{"formula": "Pb3Zr2TiO9", "sg": "Cm", "xc": "DFT-r2SCAN", "maximum energy harvesting figure of merit [GPa]": 82.3}